Crystal & Space group & Theory & R2SCAN gap without the coupling [eV] \\
\hline
BaCaTe2 & R-3m & DFT-r2SCAN & 1.81 \\
K3O6RhY2 & C2/m & DFT-r2SCAN & 2.22 \\
C12H14O6 & P21/c & DFT-r2SCAN & 2.40 \\
Ba4HfN4 & P-1 & DFT-r2SCAN & 1.28 \\
O8RbSe2Tl3 & P-3m1 & DFT-r2SCAN & 3.74 \\
CdO12Rb4U3 & Im-3m & DFT-r2SCAN & 2.19 \\
RbP3O8 & P-3 & DFT-r2SCAN & 6.01 \\
C6H10F6N2Si & P2/c & DFT-r2SCAN & 4.69 \\